Simulation summary

We ran LDA on SrMg2Ir4Si4 (I-42m) (at a pressure of 5 GPa) and found that its density of states within about 0.4 eV of the Fermi level is 0.370 states/eV per atom.
When CdMg5Te6 (P3m1) is calculated with HSEsol, the theoretical band gap is 2.54 eV.